According to WC, lead telluride (P6_3/mmc) has an energy difference ΔE vs. the rock salt (B1) structure of 144.9 meV per atom.
According to RPBE, GeS (P63/mmc) (remark: doubtful: it includes the strain energy of another functional's geometry) has an energy difference ΔE vs. the rock salt (B1) structure of 82.68 meV per atom.
According to r2SCAN meta-GGA, germanium antimonide (P4/mmm) (remark: doubtful: it includes the strain energy of another functional's geometry) has an energy difference ΔE vs. the rock salt (B1) structure of 100.2 meV per atom.
At the DFT-LDA level, CsCl-type lead selenide (remark: doubtful: it includes the strain energy of another functional's geometry) shows an energy difference ΔE vs. the rock salt (B1) structure of 209.7 meV per atom.
At the HSE06 hybrid DFT level, yttrium nitride (F-43m) (remark: doubtful: it includes the strain energy of another functional's geometry) shows an energy difference ΔE vs. the rock salt (B1) structure of 285.1 meV per atom.
At the DFT-LDA level, barium sulfide (P6_3/mmc) (started as NiAs type) shows an energy difference ΔE vs. the rock salt (B1) structure of 101.3 meV per atom.
According to r2SCAN meta-GGA, rock salt silver chloride (Fm-3m) (started as P21/m) has an energy difference ΔE vs. the rock salt (B1) structure of -0.02 meV per atom.
At the PET-OMat-S+D3(BJ) (machine-learned potential) level, zinc blende sodium chloride shows an energy difference ΔE vs. the rock salt (B1) structure of 129.2 meV per atom.
At the SCAN level, germanium selenide (P6_3/mmc) (remark: doubtful: it includes the strain energy of another functional's geometry) shows an energy difference ΔE vs. the rock salt (B1) structure of 81.11 meV per atom.
At the PBE+D3 level, cinnabar-type cadmium telluride (remark: doubtful: it includes the strain energy of another functional's geometry) shows an energy difference ΔE vs. the rock salt (B1) structure of -49.38 meV per atom.
At the PET-OMAD-S+D3(BJ) (machine-learned potential) level, LiCl (Pm-3m) shows an energy difference ΔE vs. the rock salt (B1) structure of 282.1 meV per atom.
According to WC, WC-type niobium nitride (remark: doubtful: it includes the strain energy of another functional's geometry) has an energy difference ΔE vs. the rock salt (B1) structure of -167.9 meV per atom.
According to RPBE, magnesium oxide (Pm-3n) has an energy difference ΔE vs. the rock salt (B1) structure of 158.0 meV per atom.
According to PET-OMAD-S (machine-learned potential), NaI (Cmmm) (remark: doubtful: it includes the strain energy of another functional's geometry) has an energy difference ΔE vs. the rock salt (B1) structure of 116.7 meV per atom.
According to DFT (PBE), NiAs-type MgSe (P63/mmc) has an energy difference ΔE vs. the rock salt (B1) structure of 6.45 meV per atom.
At the r2SCAN meta-GGA level, RbBr (P63/mmc) (remark: doubtful: it includes the strain energy of another functional's geometry) shows an energy difference ΔE vs. the rock salt (B1) structure of 65.25 meV per atom.
According to BLYP, lutetium monoselenide (P6_3mc) (remark: doubtful: it includes the strain energy of another functional's geometry) has an energy difference ΔE vs. the rock salt (B1) structure of 288.1 meV per atom.
According to TPSS, LiBr (Pm-3m) (remark: doubtful: it includes the strain energy of another functional's geometry) has an energy difference ΔE vs. the rock salt (B1) structure of 274.5 meV per atom.
At the DFT (PBEsol) level, gamma-GeTe (Pnma) shows an energy difference ΔE vs. the rock salt (B1) structure of 57.81 meV per atom.
At the r2SCAN meta-GGA level, scandium nitride (P6_3/mmc) (started as NiAs type) (remark: doubtful: it includes the strain energy of another functional's geometry) shows an energy difference ΔE vs. the rock salt (B1) structure of 348.7 meV per atom.
At the DFT-LDA level, indium monotelluride (P6_3/mmc) (remark: doubtful: it includes the strain energy of another functional's geometry) shows an energy difference ΔE vs. the rock salt (B1) structure of 23.26 meV per atom.
At the DFT-LDA level, calcium telluride (F-43m) shows an energy difference ΔE vs. the rock salt (B1) structure of 351.6 meV per atom.
At the AM05 level, lanthanum monotelluride (P6_3mc) (remark: doubtful: it includes the strain energy of another functional's geometry) shows an energy difference ΔE vs. the rock salt (B1) structure of 646.0 meV per atom.
At the DFT (PBEsol) level, hafnium carbide (P-6m2) shows an energy difference ΔE vs. the rock salt (B1) structure of 782.0 meV per atom.